Simulation summary

According to r2SCAN, La<sub>3</sub>Ir<sub>2</sub>Ge<sub>4</sub> [C2/m] has a ρλ product along the least favorable axis of 42.2 ×10⁻¹⁶ Ω m².